Simulation summary

The (100) surface of FrGaSSe [P-1, no. 2] (t_film = 11.1 Å) was studied in PBEsol, where its electron affinity equals 2.89 eV.

The (100) surface of Sn2Ge3SeTe4 [Imm2, no. 44] (t_film = 6.3 Å) was studied in TM, where its electron affinity equals 4.49 eV.

Within rev-vdW-DF2, the (100) surface of MgZn2S2Se [Imm2] (7.8 Å film) is found to have an electron affinity of 3.83 eV.

The (001) surface of Y2HfO5 [Cmcm, no. 63] (t_film = 16.1 Å) was studied in vdW-DF-C09, where its electron affinity equals 0.88 eV.

The (100) surface of SnSe3 [P2_1/m, no. 11] (t_film = 5.6 Å) was studied in HSE06, where its electron affinity equals 4.20 eV.

Within MS-B86bl, the (110) surface of ordered Ga0.5Al0.5Bi [I-42d, no. 122] (t_film = 9.0 Å) is found to have an electron affinity of 3.66 eV.

Within HSE06, the (100) surface of KNaSmNbO5 [P4/nmm, no. 129] (t_film = 5.6 Å) is found to have an electron affinity of 1.83 eV.

A sheet of MgSb2F8 [C2/m, no. 12] (2 layers thick) was studied in HSE06+D3, where its electron affinity equals 1.22 eV.

The (110) surface of MgAgCl3 [P2_1/m, no. 11] (t_film = 13.1 Å) was studied in HSE06, where its electron affinity equals 3.51 eV.

A sheet of ordered GaTe0.5Se0.5 was studied in PBEsol, where its electron affinity equals 3.92 eV.

The (11-20) surface of ZrPd2O6 [P-31m, no. 162] (t_film = 5.1 Å) was studied in HISS, where its electron affinity equals 5.80 eV.

The (010) surface of Ag3AuS2 [Ibam, no. 72] (t_film = 12.7 Å) was studied in HSE12+SOC, where its electron affinity equals 3.07 eV.